Calculated properties

Crystal & Space group & Method & E$_{form}$ [eV atom⁻¹] & experimental value \\
\hline
YWO$_4$ & Cmmm & r2SCAN & -2.8 & - \\
Ti3Al & Pm-3n & r2SCAN+SOC & -0.2 & Ti3Al (P63/mmc): formation enthalpy = -100.4 kJ/mol (300 K) \\